| formula | symmetry | system | theory | remark | EA [eV] | expt. |
|---|---|---|---|---|---|---|
| PdSeS | Pca2_1 | (1 0 0) surface plane, 8.5 Å thin film | PBEsol | - | 5.07 | - |
| InScYN3 | I4mm | (1 1 0) surface plane, 9.3 Å thin film | LDA | - | 3.20 | - |
| WSSe | P-3m1 | sheet, 1 layer | LDA | doubtful | 3.55 | - |
| K4BePAs | R3m | (11-20) surface, 8.5 Å film | HSE06 | - | 2.23 | - |
| Ag4BrClI2 | I4mm | sheet, 1 layer | rVV10 | doubtful | 4.71 | - |
| SnKAs | P6_3mc | (10-10) surface plane, 3.6 Å thin film | LDA | - | 3.74 | - |
| WO2Br2 | Pmma | sheet, 1 layer | HSE06@PBE | - | 5.66 | - |
| monoclinic zirconia | - | (1 0 0) surface plane, 10.1 Å thin film | r²SCAN | - | 3.54 | ZrO2 (phase not stated): electron affinity 2.07 eV |
| Ga5InP6 | Cm | (0 1 0) surface plane, 11.7 Å thin film | PBEsol | - | 4.37 | - |
| WSeTe | P6_3mc | freestanding sheet, 1L | HSEsol | doubtful | 3.08 | - |
| germanium phosphide | C2/m | freestanding sheet, thickness of 3 layers | HSE06@PBE | - | 3.95 | - |
| Bi3SbS2TeSe3 | Cm | sheet, 2 layers | r2SCAN+D3(BJ) | doubtful | 5.54 | - |
| 2H-silicon carbide | - | (10-10) surface plane, 5.4 Å film with H-terminated surfaces | r²SCAN | - | 1.40 | - |
| LiNa5C6 | Imm2 | (0 1 0) surface plane, 6.1 Å thin film | WC | - | 0.78 | - |
| AlSc5N6 | C2/m | (1 0 0) surface plane, 6.6 Å thin film | PBEsol | - | 2.94 | - |
| zinc-blende MgSe | F-43m | (110) surface, 8.4 Å film | PBE | - | 3.49 | - |